Calculated properties

| compound | system | method | remark | ΔE_B(Ca 2p) relative to Ca_Y (q = -1) [eV] |
|---|---|---|---|---|
| bixbyite yttrium sesquioxide | Ca dopant on an Y site complexed with a Si dopant on an Y site (CaY–SiY), charge 0, on the Y site with 6 O at 2.25 to 2.33 Å, atom: Ca with 6 O at 2.26 to 2.78 Å, part of the defect | HSE06 ΔSCF on r2SCAN geometries | such values missed their lab check, which had only other elements | 0.56 |